Simulation summary

With ωB97M-V/C-PCM//B3LYP-D4, we obtain for the aqueous cleavage of the Al-O bond of [Al(OH)3-OSi(OH)3]⁻ (a cluster model of a silicate of Al) by HF with H3O⁺ (3 additional explicit water molecules, 1 M preassociated etchant, incoming ligand binds to the metal first) (remark: this method missed its lab check; the metal has fewer neighbors than in many solids, so may react far more easily than its film; the metal may hold too few waters; ωB97M-V's barriers on metals are below measured ones; forms with a further bridge, which can be much lower, were left out) a Gibbs free energy barrier at 25 °C (largest rise from the reactants or any preceding minimum) of 46.2 kJ/mol and a log10(k_Eyring/s⁻¹) per bond at 25 °C with 1 mol/L pre-associated etchant of 4.7.
With LC-ωPBE-D3(BJ)/SMD//B3LYP-D4, we obtain for B–O bond scission by HF(aq) in the B(OH)2-OSi(OH)3 cluster model of borosilicate glass (6 extra explicit H2O, [etchant] = 1 M, associative alternative to the lowest pathway found) (remark: this method missed its lab check) a Gibbs free energy barrier at 25 °C (largest rise from the reactants or any preceding minimum) of 48.9 kJ/mol.
Calculations on OH⁻-induced Ge-H bond rupture in the GeH(SiH3)2-H cluster of SiGe, with N(CH3)4⁺, in water (adduct-free direct pathway, 1 M etchant as a preformed complex, 3 added explicit waters) with LC-ωPBE-D3(BJ)/SMD//B3LYP-D4 (remark: this method missed its lab check; rough, as its top isn't a saddle; ωB97M-V's barriers for Ge and SiGe are far above those from measured etch rates) yield a Gibbs free energy barrier at 25 °C (largest rise from the reactants or any preceding minimum) of 130.9 kJ/mol and a log10(k_Eyring/s⁻¹) per bond at 25 °C with 1 mol/L pre-associated etchant of -10.1.
With ωB97M-V/C-PCM//B3LYP-D4, we obtain for neutral aqueous hydrolysis of Si(OH)3–N(CH3)SiH3 (a cluster mimicking SiCN) at the Si–N bond (neat H₂O, 3 added explicit H₂O, associative route other than the lowest-lying one located) (remark: this method missed its lab check; ωB97M-V's Si-N barriers are far below those from measured etch rates) a Gibbs free energy barrier at 25 °C (largest rise from the reactants or any preceding minimum) of 86.5 kJ/mol.
With PBE0-D3(BJ)/SMD//B3LYP-D4, we obtain for the aqueous cleavage of the Si-O bond of Si(OSiH3)F2-OSiH3 (a cluster model of SiO2) by HF2⁻ (1 further explicit water, etchant at 1 mol/L, associative path) (remark: this method missed its lab check; with so few waters the barrier may be far off) a Gibbs free energy barrier at 25 °C (largest rise from the reactants or any preceding minimum) of 49.1 kJ/mol and a log10 k (Eyring, per bond, k in s⁻¹, 25 °C, 1 M etchant) of 4.2.
With r²SCAN-D4/SMD//B3LYP-D4, we obtain for Mo–O bond cleavage in MoO2(OH)-OMoO2OH (a cluster model of MoO3) by H2PO4⁻ in aqueous solution (pathway with the entering group first bound to the metal, at 1 M etchant with 3 more explicit waters) (remark: this method missed its lab check; the metal has fewer neighbors than in many solids, so may react far more easily than its film; the metal may hold too few waters; ωB97M-V's barriers on metals are below measured ones; forms with a further bridge, which can be much lower, were left out) a Gibbs free energy barrier at 25 °C (largest rise from the reactants or any preceding minimum) of 37.4 kJ/mol and a log10 k (Eyring, per bond, k in s⁻¹, 25 °C, 1 M etchant) of 6.2.
Calculations on HF-assisted hydrolysis of the Si-Br bond of Si(SiH3)3-Br (cluster model of halogen-etched Si) in water (with 3 extra explicit water molecules and 1 M etchant, via an associative route) with PBE0-D3(BJ)/SMD//B3LYP-D4 (remark: this method missed its lab check; another of the molecules may react from a side branch more easily; rough, as its top isn't a saddle) yield a Gibbs free energy barrier at 25 °C (largest rise from the reactants or any preceding minimum) of 39.3 kJ/mol and a log10 k (Eyring, per bond, k in s⁻¹, 25 °C, 1 M etchant) of 5.9.
Calculations on Si-Si bond oxidation by H2O2 in water (silicon cluster model Si(SiH3)(OH)2-SiH3) (1 further explicit water, etchant at 1 mol/L, an alternative to the lowest path found, one-step oxidation) with PBE0-D3(BJ)/SMD//B3LYP-D4 (remark: this method missed its lab check) yield a Gibbs free energy barrier at 25 °C (largest rise from the reactants or any preceding minimum) of 101.9 kJ/mol.
With LC-ωPBE-D3(BJ)/SMD//B3LYP-D4, we obtain for the HF2⁻ etching of the Si-H bond of the Si(CH3)3-H cluster (model for H-rich SiC or SiCO) in water (microsolvated by 3 additional H2O, c(etchant) = 1 mol/L, direct path without an adduct) (remark: this method missed its lab check) a Gibbs free energy barrier at 25 °C (largest rise from the reactants or any preceding minimum) of 104.4 kJ/mol and a log10 k (Eyring, per bond, k in s⁻¹, 25 °C, 1 M etchant) of -5.5.
Calculations on the aqueous cleavage of the Si-O bond of Si(OH)3-OGa(OH)2(H2O) (a cluster model of a silicate of Ga) by HF with H3O⁺ (3 further explicit waters, etchant at 1 mol/L, its parts already together, an alternative to the lowest path found, associative path) with ωB97M-V/C-PCM//B3LYP-D4 (remark: this method missed its lab check; the metal has fewer neighbors than in many solids, so may react far more easily than its film; the metal may hold too few waters; forms with a further bridge, which can be much lower, were left out) yield a Gibbs free energy barrier at 25 °C (largest rise from the reactants or any preceding minimum) of 59.4 kJ/mol.
Calculations on the aqueous cleavage of the Si-Ge bond of Si(GeH3)2(OH)-GeH3 (a cluster model of SiGe) by OH⁻ with N(CH3)4⁺ (3 further explicit waters, etchant at 1 mol/L, its parts already together, associative path) with PBE0-D3(BJ)/SMD//B3LYP-D4 (remark: this method missed its lab check; ωB97M-V's barriers for Ge and SiGe are far above those from measured etch rates) yield a Gibbs free energy barrier at 25 °C (largest rise from the reactants or any preceding minimum) of 61.9 kJ/mol and a log10(k_Eyring/s⁻¹) per bond at 25 °C with 1 mol/L pre-associated etchant of 1.9.
Calculations on the aqueous cleavage of the Hf-O bond of Hf(OH)3-OTi(OH)3 (a cluster model of doped or mixed HfO2) by acid hydrolysis with H3O⁺ (hydrolysis in 1 M etchant with 3 extra explicit solvent waters) with PBE0-D3(BJ)/SMD//B3LYP-D4 (remark: this method missed its lab check; the metal has fewer neighbors than in many solids, so may react far more easily than its film; the metal may hold too few waters; ωB97M-V's barriers on metals are below measured ones; forms with a further bridge, which can be much lower, were left out) yield a Gibbs free energy barrier at 25 °C (largest rise from the reactants or any preceding minimum) of 72.7 kJ/mol and a log10 k (Eyring, per bond, k in s⁻¹, 25 °C, 1 M etchant) of 0.1.
With PBE0-D3(BJ)/SMD//B3LYP-D4, we obtain for Ga–O bond cleavage in the gallium silicate cluster model Ga(OH)2(H2O)–OSi(OH)3 by HF with H3O⁺ in aqueous solution (3 additional explicit water molecules, 1 M preassociated etchant, incoming ligand binds to the metal first) (remark: this method missed its lab check; the metal has fewer neighbors than in many solids, so may react far more easily than its film; the metal may hold too few waters; ωB97M-V's barriers on metals are below measured ones; forms with a further bridge, which can be much lower, were left out) a Gibbs free energy barrier at 25 °C (largest rise from the reactants or any preceding minimum) of 42.1 kJ/mol and a log10(k_Eyring/s⁻¹) per bond at 25 °C with 1 mol/L pre-associated etchant of 5.4.
Calculations on the aqueous cleavage of the Si-O bond of Si(OH)3-OH by F⁻ with NH4⁺ (microsolvated by 3 additional H2O, c(preassociated etchant) = 1 mol/L, competing associative path, not the lowest path found) with PBE0-D3(BJ)/SMD//B3LYP-D4 (remark: this method missed its lab check; a structure keeps a stray imaginary mode) yield a Gibbs free energy barrier at 25 °C (largest rise from the reactants or any preceding minimum) of 55.4 kJ/mol.
With r²SCAN-D4/SMD//B3LYP-D4, we obtain for the Si-Si bond-breaking attack of NH2O⁻(aq) on the Si(SiH3)2F-SiH3 cluster model of silicon (with 3 extra explicit water molecules and 1 M etchant, via an associative route) (remark: this method missed its lab check; rough, as its top isn't a saddle) a Gibbs free energy of activation ΔG‡ at 25 °C for the greatest climb from the reactants or any previously reached minimum (whether or not on the path) of 64.4 kJ/mol and a log10 k (Eyring, per bond, k in s⁻¹, 25 °C, 1 M etchant) of 1.5.
Calculations on cleavage of Si-O in Si(OH)3-OC(O)CH3 (cluster model for deposited SiO2) by HF, in water (with 3 extra explicit water molecules and 1 M etchant, via an associative route) with ωB97M-V/C-PCM//B3LYP-D4 (remark: this method missed its lab check) yield a Gibbs free energy barrier at 25 °C (largest rise from the reactants or any preceding minimum) of 47.6 kJ/mol and a log10 k (Eyring, per bond, k in s⁻¹, 25 °C, 1 M etchant) of 4.5.